First-principles data

Calculations on a free-standing (011) slab of polar orthorhombic (Pca21) HfO2 with 8 cation layers (polar axis c, at -3% biaxial strain, with 1 × (OH⁻ added on the positive face and H⁺ added on the negative face) per 35 Å² cell) with r²SCAN on r²SCAN+rVV10 geometries (remark: not checked against measurements; it may have no barrier to the lower form; sensitive to the arrangement of H; only metastable) yield a vacuum level at the polarization's positive face minus that at its negative face of 0.69 eV.
With LDA on r²SCAN+rVV10 geometries, we obtain for a free-standing (001) slab of polar orthorhombic (Pca21) Hf0.5Zr0.5O2 with 6 cation layers (polar axis c, Hf and Zr in alternate planes, 1×2 cell, with 3 × (OH⁻ added on the positive face and H⁺ added on the negative face) per 53 Å² cell) (remark: not checked against measurements; sensitive to the arrangement of H) a vacuum level at the polarization's positive face minus that at its negative face of 0.63 eV.